Computed values

elementary step CH₃CNCH₃* → CH₃CNCH₂* + H* on the Al/Cu-terminated θ-CuAl₂(101) surface by harmonic transition-state theory on rev-vdW-DF2 (remark: this method missed its lab check on barriers) -> lg(k_fwd/s⁻¹) at 200 °C 2.7, lg(k_fwd/s⁻¹) at 300 °C 4.4, lg(k_fwd/s⁻¹) at 400 °C 5.5, log10 of the reverse rate constant in s⁻¹ at 300 °C, per site at unit coverages 7.7
a-InGaZnO (In:Ga:Zn = 10:1:1), O atom (bonded to 4 In; 3.47 Å from the defect) at interstitial H (charge +1; as a hydroxyl; nearest metals In at 2.7 Å, In at 2.7 Å, In at 2.7 Å, In at 3.2 Å and In at 3.2 Å) by r2SCAN (remark: not checked against measurements; a learned potential made the glass; the structure isn't a minimum in HSE06; without the cell's charged background, about 0.2 eV higher per unit of positive charge; with the core hole its sign may differ) -> initial-state O 1s core-level binding energy shift relative to the O average in the defect-free film 0.42 eV, O 1s BE shift (initial state only, same atom, defective minus pristine) 0.31 eV
otherwise clean GaAs(001)-β2(2×4), reaction Ga(C2H5)2* → GaC2H5* + H* + C2H4(g) (β-hydride elimination; the group's β H atom goes to a surface As atom that is two bonds from its site) at a threefold atom at the trench's edge and the dimer atom that it bears (Ga-H and As-Ga(C2H5)2), 2.55 nm² cell by transition-state theory on rev-vdW-DF2//r2SCAN+rVV10 (remark: not checked against measurements) -> log10 of the rate constant in s⁻¹ from the start of the path at 400 °C -1.8, log10 of the rate constant in s⁻¹ from the start of the path at 550 °C 0.9, log10 of the rate constant in s⁻¹ from the start of the path at 700 °C 2.8
OH-terminated α-cristobalite SiO₂(101) bearing 4.9 single Si–OH groups per square nanometer, N atom (in C3H11AlNO3; bonded to 3 C and Al) of the adsorbed product of the step O-AlH2(NMe3)* + O3 → O-AlH(NMe3)(OOOH)* (earlier: AlH3(NMe3) binds at O-H and loses H as H2), coverage = 0.61/nm2 by r2SCAN on r2SCAN+rVV10 geometries (remark: the product may have lower forms) -> atoms-in-molecules (AIM) charge on N in the ground state -1.27 e, atoms-in-molecules (AIM) charge on N with the core vacancy present and its charge counted -1.21 e, increase in the adsorbate's Bader electron population with the core hole (an overestimate of the charge transfer) 0.06
hydroxylated monoclinic ZrO2(-111), with 4.5 bridging OH per nm², surface O atom (bonded to 2 Zr, and to Hf of the adsorbate; 0.4 Å below the adsorbate-free surface's top heavy atom) beside the adsorbed product of the step O-H* + O-Hf(NMe2)3* → (O)2Hf(NMe2)2* + HNMe2 (earlier: Hf(NMe2)4 binds at O-H and loses NMe2 as HNMe2), coverage 0.75 per nm² by HSE06 ΔSCF on r2SCAN+rVV10 geometries (remark: its lab check passed, but had no case like this; the product may have lower forms) -> O 1s binding energy (referenced to the vacuum level of the adsorbate-free surface, calibrated to one measured line) 534.22 eV, EB(O 1s) − EB(substrate O 1s) -0.41 eV
a-InZnO (In:Zn = 5:1), O atom (bonded to 2 In and 1 Zn at 1.90 to 2.10 Å), defect-free, melt-quenched sample 7 by LAK on r2SCAN geometries (remark: such values missed their lab check; a learned potential made the glass) -> ¹⁷O quadrupole coupling constant (C_Q) 5.40 MHz
a-InGaZnO (In:Ga:Zn = 1:2:1), H atom (neighbours Ga at 1.60 Å (which has 3 O); nearest O at 2.73 and 2.82 Å) at an O vacancy holding one H (charge +1; as H on metal; the missing O was bonded to 1 In, 1 Ga and 1 Zn; nearest metals Ga at 1.8 Å, Zn at 2.3 Å, In at 2.6 Å, Ga at 3.2 Å and Zn at 3.3 Å) by HSE06 on r2SCAN geometries (remark: such values missed their lab check, which had only other elements; a learned potential made the glass) -> ²H quadrupole coupling constant C_Q 0.065 MHz, EFG tensor asymmetry 0.03
(Na, B)-codoped w-ZnO with Na on 4.17% and B on 4.17% of cation sites, 0 GPa, one Zn₄₄Na₂B₂O₄₈ quasirandom supercell, spatially uniform +P to −P switching through P6_3/mmc by r2SCAN+rVV10 (remark: not checked against measurements) -> energy barrier for polarization reversal 125.4 meV per formula unit, energy of the switched state relative to the initial state, with the dopant sites unchanged -0.1 meV per formula unit, spontaneous polarization Ps (half the switched charge along c) 87.4 μC/cm2
MFM capacitor at V = 0 (film: Pca21 Hf₀.₅Zr₀.₅O₂ (001), both electrodes: ZrB₂ (0001) with Zr termination), 8 cation planes thick, ordered alloy, AlB2-type ZrB2 strained to fit the film, abrupt single-domain model, polarization counted from cubic fluorite, polarized from bottom to top, with one O moved from the film's outermost layer into the electrode at the bottom interface, one per 79 Å², neutral cell by RPBE on r2SCAN+rVV10 geometries (remark: the same calculation in r2SCAN+rVV10 missed its lab check; the film became distorted at an interface) -> total-energy change for uptake of that oxygen atom by the electrode 7.74 eV
the reaction PtF6(g) + 3/2 CH3OH(g) → Pt(s) + 3/2 CO(g) + 6 HF(g) by optB88-vdW//rev-vdW-DF2 (remark: this method missed its lab check, putting depositions too far uphill) -> reaction energy (electronic) -6.04 eV, reaction free energy ΔG(T = 200 °C, pi = 1 bar for each gas) -9.60 eV, reaction free energy ΔG(T = 300 °C, pi = 1 bar for each gas) -10.29 eV, reaction free energy ΔG(T = 400 °C, pi = 1 bar for each gas) -10.97 eV
uncharged aqueous species [Ce(C₆H₅O₇)(OH)(H₂O)₄], square antiprismatic, singlet, ligand bound by 1 alcohol O and 2 carboxyl O, protonated at carboxyl O; ligand, in any protonation state: citrate by B3LYP-D4/C-PCM with no outer waters -> Ce–O (ligand alcohol) bond distance 2.184 Å, bond distance from cerium to the nearest carboxyl oxygen of the ligand 2.349 Å, Ce–O(ligand carboxyl) bond length (max.) 2.397 Å, length of the Ce–O(H) bond 2.126 Å, shortest Ce–OH2 bond length 2.570 Å, longest Ce–water bond distance 2.601 Å
pristine GaN(101̄0), Ta atom (bonded to 5 Cl, and to 2 N of the surface) of intact adsorbed TaCl5, coverage = 1.01/nm2 by HSE06 ΔSCF on r2SCAN+rVV10 geometries (remark: its lab check passed, but had no case like this; partly dissociated, with a bond stretched by over 18%; its calibration, in a metal, may not carry over; less sure, as electrons probably drifted into a level that the hole pulls down; less sure for a transition metal in a compound) -> Ta 4f7/2 binding energy (referenced to the vacuum level of the adsorbate-free surface, calibrated to one measured line) 31.38 eV
the aqueous cleavage of the Zr-O bond of Zr(OH)2F-OZr(OH)3 (a cluster model of ZrO2) by H3PO4, 3 further explicit waters, etchant at 1 mol/L, a path on which the metal first binds the new group by LC-ωPBE-D3(BJ)/SMD//B3LYP-D4 (remark: this method missed its lab check; the change with temperature is unreliable; the metal has fewer neighbors than in many solids, so may react far more easily than its film; the metal may hold too few waters; ωB97M-V's barriers on metals are below measured ones; forms with a further bridge, which can be much lower, were left out) -> log10 of the Eyring rate constant per bond (s⁻¹) at 80 °C and 1 M etchant 5.7, log10 of the Eyring rate constant per bond (s⁻¹) at 160 °C and 1 M etchant 7.0
intermediate in the insertion TiI₄(g) + GeH₂(g) → Ti(GeH₂I)I₃(g), singlet spin state, old bonds retained alongside the new by ωB97X-D3(BJ) -> Ti–I distance (bond broken in the reaction) 2.69 Å, bond order (Mayer) of the Ti–I bond broken on going from reactants to products 0.84, Ti-Ge internuclear distance for the bond formed in going from reactants to products 2.44 Å, MBO of the Ti–Ge bond that forms in the reaction 0.82, Ge-I internuclear distance for the bond formed in going from reactants to products 2.75 Å, MBO of the Ge–I bond that forms in the reaction 0.48
HF₂⁻-induced Si–C bond scission in Si(CH₃)(OH)₂–CH₃ (low-k OSG cluster model) in aqueous solution, 3 additional explicit water molecules, 1 M etchant, associative mechanism by LC-ωPBE-D3(BJ)/SMD//B3LYP-D4 (remark: this method missed its lab check) -> Gibbs free energy of the reactant complex relative to the separated reactants at 25 °C 20.8 kJ/mol, activation free energy from the separated reactants to the first transition state (Si–F bond formation) at 25 °C 72.7 kJ/mol, relative Gibbs energy of the intermediate adduct (25 °C, separated reactants taken as zero) 69.2 kJ/mol, Gibbs energy of the Si–C cleavage/H-transfer transition state (TS2) at 25 °C measured from the reactants at infinite separation 166.8 kJ/mol, ΔG of the product complex vs. separated reactants (25 °C) -79.2 kJ/mol
the reactant complex of the gas-phase protolysis Sc(NH2)2Cl + NH3 → Sc(NH2)3 + HCl, singlet by ωB97X-D3(BJ) -> Sc–Cl distance (bond broken in the reaction) 2.36 Å, bond order (Mayer) of the Sc–Cl bond broken on going from reactants to products 0.90, H–N distance (bond broken in the reaction) 1.02 Å, bond order (Mayer) of the H–N bond broken on going from reactants to products 0.96, Sc-N internuclear distance for the bond formed in going from reactants to products 2.30 Å, MBO of the Sc–N bond that forms in the reaction 0.35
theta-Al₂O₃, Al vacancy (V(Al)), Al site with O coordination number 4 and average bond distance 1.77 Å, supercell moment 2 μB for charge -1, 1 μB for charge -2, metastable atomic arrangement for charge -2 by HISS (remark: such values missed their lab check) -> relaxation energy in charge state -1, from the equilibrium geometry of charge state -2 1.59 eV, S (q = -1, from the q = -2 geometry) 23, effective mode energy in charge state -1, one-dimensional -1/-2 configuration coordinate 63 meV, relaxation energy in charge state -2, from the equilibrium geometry of charge state -1 1.61 eV, S (q = -2, from the q = -1 geometry) 22, effective mode energy in charge state -2, one-dimensional -1/-2 configuration coordinate 68 meV
a-InGaZnO (In:Ga:Zn = 2:3:1), Ga atom (with a share of the trapped electrons; neighbours O at 1.88, 1.90 and 1.95 Å; nearest metal In at 2.63 Å; 1.7 Å from the defect) at an O vacancy (charge 0; the missing O was bonded to 1 In, 2 Ga and 1 Zn; nearest metals In at 1.6 Å, Ga at 1.7 Å, Ga at 2.3 Å, Zn at 2.8 Å and Ga at 3.4 Å) by LAK ΔSCF on r2SCAN geometries (remark: not checked against measurements; a learned potential made the glass) -> ΔEB(Ga 2p) with respect to the pristine-film Ga average -0.66 eV
pre-reaction complex of the gas-phase protolysis SiCl₂(OH)₂ + H₂O → SiCl(OH)₃ + HCl, multiplicity = 1 by PBE0-D3(BJ)//ωB97X-D3(BJ) (remark: not checked against measurements) -> H − H(separated reactants) at 298 K -31.1 kJ/mol
amorphous-phase Ga₂O₃, O atom (bonded to 3 Ga; 3.86 Å from the defect) at interstitial H (charge +1; as a hydroxyl; nearest metals Ga at 2.4 Å, Ga at 2.5 Å, Ga at 2.5 Å, Ga at 2.6 Å and Ga at 3.0 Å) by HSE06 on r2SCAN geometries (remark: such values missed their lab check; a learned potential made the glass; the sign means little, as η is near 1) -> ¹⁷O quadrupole coupling constant (C_Q) -5.09 MHz
zinc-blende AlP, Au replacing Al (Au(Al)) by r2SCAN -> gold Bader net charge at a total defect charge of -1 -0.20 e, gold Bader net charge at a total defect charge of -2 -0.26 e
4H-polytype SiC(0001) with a full layer of H, one on each top Si atom, recoil ejection of H from the surface, H knocked outward at 0° to the surface normal, no atom higher, 1 H-Si bond to the substrate, 0.98 nm² supercell at 0 K by r2SCAN -> H–Si distance (bond to the surface, before recoil) 1.49 Å, net Bader charge of the kicked hydrogen atom prior to recoil -0.64 e
a-InGaO (In:Ga = 2:1), In atom (bonded to 5 O; 2.29 Å from the defect) at an O vacancy (charge +2; the missing O was bonded to 4 In; nearest metals In at 2.2 Å, In at 2.3 Å, In at 2.3 Å, In at 2.5 Å and In at 3.6 Å) by r2SCAN (remark: not checked against measurements; a learned potential made the glass; without the cell's charged background, about 0.2 eV higher per unit of positive charge; with the core hole its sign may differ) -> initial-state In 1s core-level binding energy shift relative to the In average in the defect-free film 0.44 eV, In 1s BE shift (initial state only, same atom, defective minus pristine) 0.39 eV
dissociation of adsorbed CH₃OH into adsorbed CH₂OH and H on CO-precovered Ru(0001) (9.8 CO per nm²), in-plane cell area 1.02 nm² by RPBE//rev-vdW-DF2 (remark: not checked against measurements) -> reaction energy with each species adsorbed separately 0.55 eV